r2SCAN on HSE06 geometries gives H_i–Hf_Al in AlN (charge +1, spin 1/2, about Cs symmetry, nucleus: N with 3 Al at 1.90 to 1.92 Å and 1 Hf at 2.06 Å, 2.19 Å from the atom with the most spin) (remark: this charge is never the stable one) an e²Qq/h (¹⁴N) of -0.76 MHz and a spin-up minus spin-down electron count in the atom's Voronoi cell of 0.052 electrons.